{"compound": "Chevrel-phase Mo3Se4", "system": "r2SCAN lattice parameters and atomic positions", "method": "DFT-PBEsol", "average Fermi velocity [×10⁵ m/s]": 1.48}
{"compound": "SrZn5", "space_group": "Pnma", "system": "relaxed using the r2SCAN functional, b the shortest axis and a the longest", "method": "DFT (r2SCAN)", "average Fermi velocity [×10⁵ m/s]": 5.73}
{"compound": "beta-SrSi2", "space_group": "I41/amd", "system": "r2SCAN structure", "method": "DFT (r2SCAN)", "average Fermi velocity [×10⁵ m/s]": 6.61}
{"compound": "beta1-Mg3In", "system": "r2SCAN lattice parameters and atomic positions", "method": "DFT (r2SCAN)", "average Fermi velocity [×10⁵ m/s]": 9.59}
{"compound": "NaSn2As2", "space_group": "R-3m", "system": "r2SCAN lattice parameters and atomic positions", "method": "r2SCAN + SOC", "remark": "without dispersion, so weakly bound layers or chains may lie too far apart", "average Fermi velocity [×10⁵ m/s]": 5.08}
{"compound": "orthorhombic BaNi2P4", "system": "r2SCAN-optimized geometry with lattice parameters a < b < c", "method": "DFT (r2SCAN)", "average Fermi velocity [×10⁵ m/s]": 5.75}
{"compound": "rock-salt LaSb", "space_group": "Fm-3m", "system": "r2SCAN structure", "method": "DFT-PBEsol", "remark": "without dispersion, so weakly bound layers or chains may lie too far apart", "average Fermi velocity [×10⁵ m/s]": 4.87}
{"compound": "Au2TiAl", "space_group": "Fm-3m", "system": "r2SCAN lattice parameters and atomic positions", "method": "DFT (r2SCAN)", "remark": "the lattice has imaginary phonons at 295 K in one or more functionals", "average Fermi velocity [×10⁵ m/s]": 5.83}
{"compound": "Hf5Ir3", "space_group": "P63/mcm", "system": "r2SCAN structure", "method": "LAK", "average Fermi velocity [×10⁵ m/s]": 2.24}
{"compound": "LaMg2Ni", "space_group": "Cmcm", "system": "DFT-r2SCAN optimised structure, a_0 < c_0 < b_0", "method": "r2SCAN + SOC", "average Fermi velocity [×10⁵ m/s]": 3.99}
{"compound": "La2InSi2", "space_group": "Pbam", "system": "after r2SCAN structural relaxation, unit cell with c < a < b", "method": "r2SCAN + SOC", "average Fermi velocity [×10⁵ m/s]": 4.40}
{"compound": "MgCuSn", "space_group": "F-43m", "system": "r2SCAN structure", "method": "DFT-PBEsol", "average Fermi velocity [×10⁵ m/s]": 10.7}
{"compound": "ScCd7", "space_group": "Cmcm", "system": "DFT-r2SCAN optimised structure, a_0 < c_0 < b_0", "method": "DFT-PBEsol", "average Fermi velocity [×10⁵ m/s]": 6.31}
{"compound": "YSn2", "space_group": "Cmcm", "system": "r2SCAN structure, axes c < a < b", "method": "hybrid DFT (HSE06)", "average Fermi velocity [×10⁵ m/s]": 9.44}
{"compound": "Mg3Pt2Al", "space_group": "Fd-3m", "system": "r2SCAN lattice parameters and atomic positions", "method": "DFT (r2SCAN)", "average Fermi velocity [×10⁵ m/s]": 6.38}
{"compound": "CrB-type VB", "system": "after r2SCAN structural relaxation, unit cell with c < a < b", "method": "LAK", "average Fermi velocity [×10⁵ m/s]": 4.73}
{"compound": "LiMg2Ga", "space_group": "Fm-3m", "system": "r2SCAN lattice parameters and atomic positions", "method": "DFT-PBEsol", "average Fermi velocity [×10⁵ m/s]": 7.29}
{"compound": "LaI2", "space_group": "I4/mmm", "system": "r2SCAN lattice parameters and atomic positions", "method": "r2SCAN + SOC", "remark": "without dispersion, so weakly bound layers or chains may lie too far apart", "average Fermi velocity [×10⁵ m/s]": 4.78}
{"compound": "Pt3Ga", "space_group": "I4/mcm", "system": "r2SCAN lattice parameters and atomic positions", "method": "DFT (r2SCAN)", "remark": "the lattice has imaginary phonons at 295 K in one or more functionals", "average Fermi velocity [×10⁵ m/s]": 4.41}
{"compound": "Li2Si", "space_group": "R-3m", "system": "r2SCAN lattice parameters and atomic positions", "method": "LAK", "average Fermi velocity [×10⁵ m/s]": 8.08}
{"compound": "Chevrel phase CdMo6S8", "system": "r2SCAN lattice parameters and atomic positions", "method": "DFT (r2SCAN)", "average Fermi velocity [×10⁵ m/s]": 1.87}
{"compound": "A15 Nb3Ga", "system": "r2SCAN lattice parameters and atomic positions", "method": "LAK", "remark": "the lattice has imaginary phonons at 295 K in one or more functionals", "average Fermi velocity [×10⁵ m/s]": 3.35}
{"compound": "α′-Ag3In", "system": "r2SCAN lattice parameters and atomic positions", "method": "DFT-PBEsol", "average Fermi velocity [×10⁵ m/s]": 13.0}
{"compound": "Mg2Rh", "space_group": "I4/mmm", "system": "r2SCAN lattice parameters and atomic positions", "method": "r2SCAN + SOC", "average Fermi velocity [×10⁵ m/s]": 8.23}
{"compound": "Ru2P", "space_group": "Pnma", "system": "structure optimized with r2SCAN, axes chosen so that c > a > b", "method": "r2SCAN + SOC", "average Fermi velocity [×10⁵ m/s]": 1.98}
{"compound": "A15 Nb3Bi", "system": "r2SCAN lattice parameters and atomic positions", "method": "LAK", "average Fermi velocity [×10⁵ m/s]": 3.30}
{"compound": "B2 ScAg", "space_group": "Pm-3m", "system": "r2SCAN lattice parameters and atomic positions", "method": "r2SCAN + SOC", "average Fermi velocity [×10⁵ m/s]": 5.77}
{"compound": "Rh2Si", "space_group": "Pnma", "system": "structure optimized with r2SCAN, axes chosen so that c > a > b", "method": "hybrid DFT (HSE06)", "average Fermi velocity [×10⁵ m/s]": 3.56}
{"compound": "YNiP", "space_group": "P63/mmc", "system": "r2SCAN lattice parameters and atomic positions", "method": "DFT (r2SCAN)", "average Fermi velocity [×10⁵ m/s]": 4.48}
{"compound": "LiCaSi2", "space_group": "Pnma", "system": "structure optimized with r2SCAN, axes chosen so that c > a > b", "method": "hybrid DFT (HSE06)", "average Fermi velocity [×10⁵ m/s]": 5.08}
{"compound": "BaZn2Sn2", "space_group": "P4/nmm", "system": "r2SCAN lattice parameters and atomic positions", "method": "r2SCAN + SOC", "average Fermi velocity [×10⁵ m/s]": 10.1}
{"compound": "ScPtZn", "space_group": "Cmcm", "system": "DFT-r2SCAN optimised structure, a_0 < c_0 < b_0", "method": "LAK", "average Fermi velocity [×10⁵ m/s]": 6.76}